{"compound": "Ni₃Si", "space_group": "Pm-3m", "method": "PBEsol on r2SCAN geometries", "ΔH_f [eV atom⁻¹]": -0.53, "lab value": "formation enthalpy -148.5 kJ/mol (L12)"}
{"compound": "Ru₂Al₃", "space_group": "I4/mmm", "method": "PBEsol on r2SCAN geometries", "ΔH_f [eV atom⁻¹]": -0.67}